compound & space group & functional & remark & result & lab value \\
\hline
AlPSe2S2 & No. 16 & r2SCAN+rVV10 & - & hole effective mass along the a axis 1.0 m₀; effective mass of holes in the b direction 1.7 m₀; m_h* along c 4.7 m₀ & - \\
Ba2LaAg5S6 & C2/m & r2SCAN meta-GGA & - & Ag 4d orbital occupancy per atom 9.8; centroid of the occupied Ag 4d PDOS (E_VBM = 0) -3.53 eV; Ba 5p orbital occupancy per atom 6.0; centroid of the occupied Ba 5p PDOS (E_VBM = 0) -12.71 eV; La 5d orbital occupancy per atom 1.9; La 4f orbital occupancy per atom 0.2 & - \\
Mg3As2O8 & No. 64 & r2SCAN meta-GGA & - & average QTAIM atomic volume of Mg 4.6 Å3; average QTAIM atomic volume of As 7.3 Å3; average QTAIM atomic volume of O 13.9 Å3 & - \\
Mn2CdSrF8 & No. 65 & HSE06 hybrid DFT & - & computed E_gap 4.11 eV & - \\
Os2NBr8 & No. 2 & r2SCAN+rVV10 shifted to the HSE06 gap & - & principal refractive index at 589 nm (33° from a) 1.33; principal refractive index at 589 nm (43° from b) 1.91; principal refractive index at 589 nm (47° from b) 2.51 & - \\
C12H28B10Si2 & No. 12 & r2SCAN with spin–orbit coupling & - & SOC-induced valence-band spin splitting 0.00 meV; valence-band spin-splitting strength α_v 0.00 eV Å; magnitude of the conduction-band spin splitting 0.00 meV; spin-splitting parameter α of the conduction band 0.00 eV Å & - \\
Cu13Ni3 & No. 38 & r2SCAN meta-GGA & - & mean atoms-in-molecules (AIM) charge on Ni -0.07 e; mean atoms-in-molecules (AIM) charge on Cu 0.02 e & - \\
Pd9MnZr2 & No. 123 & r2SCAN meta-GGA & - & net magnetization 0.27 T; spin polarisation at the Fermi level -11 % & - \\
CrSr2NaF8 & No. 14 & HSE06 hybrid DFT & - & computed minimum direct energy gap 5.95 eV & - \\
Sn2Ni2Ca & No. 12 & r2SCAN meta-GGA & - & CIELAB lightness L* 73; a* (CIELAB colour) 6; CIE 1976 b* coordinate 8; C* 10 & - \\
Ga2O3 & No. 194 & r2SCAN meta-GGA & - & ab-plane effective electron mass 0.25 m₀; m_e* along c 0.26 m₀ & Ga2O3 (β, C2/m): electron mass = 0.28 m_e (isotropic average, n-type, optical Hall effect), electron mass = 0.28 m_e \\
CuZn2P2O8 & No. 2 & r2SCAN meta-GGA & - & C11 207 GPa; C12 78.9 GPa; C13 65.7 GPa; C22 144 GPa; C23 72.7 GPa; C33 137 GPa & - \\
Sn2Ti6Sb & No. 189 & r2SCAN meta-GGA & - & imaginary part of the dielectric constant due to interband transitions at 0.5 eV 63; imaginary part of the dielectric constant due to interband transitions at 0.75 eV 38; imaginary part of the dielectric constant due to interband transitions at 1 eV 45; imaginary part of the dielectric constant due to interband transitions at 1.25 eV 39; imaginary part of the dielectric constant due to interband transitions at 1.5 eV 27; imaginary part of the dielectric constant due to interband transitions at 2 eV 12 & - \\
TlMgS2O8 & No. 148 & HSE06 hybrid DFT & - & size of the largest magnetic moment inside any thallium atomic sphere 0.32 μB & - \\
BiRbSeS & No. 160 & r2SCAN+rVV10 & - & ΔE_f -0.90 eV atom⁻¹ & - \\
Zn5Rh6Mn & No. 65 & r2SCAN meta-GGA & - & minimum manganese–rhodium bond distance d_min 2.58 Å; minimum rhodium–zinc bond distance d_min 2.58 Å & - \\
Pd2Au5Ga & Pbam & r2SCAN meta-GGA & - & real permittivity ε′ at 633 nm -8.0; imaginary permittivity ε″ at 633 nm 13 & - \\
SrMoF5 & C2/c & r2SCAN+U & - & V_zz(Sr) -6.47 ×10²¹ V/m²; asymmetry parameter of the electric field gradient at Sr 0.42; unsigned quadrupole coupling constant (QCC) of Sr 47.7 MHz; highest zero-field quadrupole resonance frequency of the Sr nuclei 7.83 MHz; V_zz(Mo) -8.52 ×10²¹ V/m²; asymmetry parameter of the electric field gradient at Mo 0.88 & - \\
SnLa2Si2 & No. 65 & r2SCAN meta-GGA & - & ΔE_f -0.79 eV atom⁻¹ & - \\
Cu2Ni & No. 63 & r2SCAN meta-GGA & - & Ni-3d N(E_F) per eV per Ni atom 0.65; Cu-3d N(E_F) per eV per Cu atom 0.095 & - \\
Fe2AsSe3 & No. 6 & r2SCAN meta-GGA & - & ΔE_f -0.26 eV atom⁻¹ & - \\
RuNiTa6 & No. 200 & r2SCAN meta-GGA & - & Ta 5d orbital occupancy per atom 4.0; occupied Ta 5d band center relative to the Fermi level -2.28 eV; Ni 3d orbital occupancy per atom 8.7; occupied Ni 3d band center relative to the Fermi level -2.28 eV; Ru 4d orbital occupancy per atom 7.2; occupied Ru 4d band center relative to the Fermi level -2.75 eV & - \\
MnO5Se & No. 15 & r2SCAN+U & - & modulus of rigidity (G) 49.7 GPa; elastic modulus 124 GPa; negative ratio of transverse to axial strain 0.25; D_calc 4.23 g/cm^3; bulk modulus −V(∂P/∂V) 77.5 GPa; universal anisotropic index 1.7 & - \\
CaCrP2O8 & No. 147 & r2SCAN+U & elastically unstable & D_calc 3.45 g/cm^3 & - \\